DFT results

- Ru (0001), bare, 1-hexene adsorbed, in-plane cell area 1.01 nm²: rev-vdW-DF2//r2SCAN+rVV10 (remark: this method missed its lab check on desorption) molecular adsorption energy (negative if bound) -1.77 eV
- bare RuAl(110), C atom (bonded to H and 2 C, and to Ru of the surface) of intact adsorbed acetylacetone (enol), coverage 1.00 per nm²: r2SCAN ΔSCF on r2SCAN+rVV10 geometries (remark: not checked against measurements) core-level C 1s binding-energy shift (relative to C bonded to H and 2 C in gaseous Hacac, after adding the adsorbate-free surface's work function) -1.12 eV, initial-state part of the C 1s shift (relative to C bonded to H and 2 C in gaseous Hacac, after adding the adsorbate-free surface's work function) 1.67 eV, final-state (screening) part of the C 1s shift (relative to C bonded to H and 2 C in gaseous Hacac, after adding the adsorbate-free surface's work function) -2.79 eV
- wurtzite AlN (P63mc), C on N's site, charge 0, spin 1/2, about Cs symmetry, nucleus: Al with 3 N at 1.89 Å and 1 C at 1.93 Å, 1.93 Å from the atom with the most spin: DD-PBE0 on HSE06 geometries (remark: the isotropic part lacks core polarization) isotropic ²⁷Al hyperfine coupling a -22.9 MHz, axial ²⁷Al hyperfine coupling b (A∥ = a + 2b) 0.99 MHz
- clean Si-Co-Si trilayer-terminated CoSi2(111), C atom (bonded to 3 H and O) of intact adsorbed SiMe3(OMe), areal coverage of 0.91 per square nanometer: PBEsol ΔSCF on r2SCAN+rVV10 geometries (remark: not checked against measurements) core-level C 1s binding-energy shift (relative to C bonded to 3 H and O in gaseous SiMe3(OMe), after adding the adsorbate-free surface's work function) -0.59 eV